DFT results

Formula & Space group & System & Method & Remark & Result \\
\hline
As$_4$MgS$_8$ & P$\bar{1}$ & - & r²SCAN+D3(BJ) & - & V/N 22.5 Å3/atom \\
CaV4O10 & Pmm2 & no spin & vdW-DF2 & doubtful: it includes the strain energy of another functional's geometry & energy difference E − E$_{FM}$ (reference initialized as FM) 72.27 meV per V atom \\